{"formula": "AgIn(CO₃)₂", "sg": "R3̄, No. 148", "xc": "HSE06", "computed band gap [eV]": 4.29}
{"formula": "Al₃₂Sn₁₅Te₁₆Se", "sg": "P4̄, No. 81", "xc": "HSEsol", "computed band gap [eV]": 0.00}